{"formula": "Mn3Zn2Ga2", "sg": "C2/m", "xc": "PET-OMat-S (machine-learned potential)", "B0 [GPa]": 82}
{"formula": "TiNb3Al12", "sg": "Im-3m", "xc": "MACE-MPA-0 (machine-learned potential)", "B0 [GPa]": 119}
{"formula": "YGa5Al", "sg": "P4/mmm", "xc": "PET-OMAD-S (machine-learned potential)", "B0 [GPa]": 64}
{"formula": "Zr₈NO₂", "sg": "P3̄m1", "xc": "GGA-PBEsol", "B0 [GPa]": 132}
{"formula": "MgPbP2", "sg": "I-42d", "xc": "GGA-PBEsol", "B0 [GPa]": 53}
{"formula": "Hf₄Cu₄Sn₂Si₂As₃P", "sg": "Fmm2", "xc": "SevenNet-0 (machine-learned potential)", "B0 [GPa]": 130}
{"formula": "Sc₅SbSe₅", "sg": "C2/m", "xc": "GGA-PBEsol", "B0 [GPa]": 70}
{"formula": "RuFeAl₂", "sg": "Fm3̄m", "xc": "GGA-PBEsol", "B0 [GPa]": 198}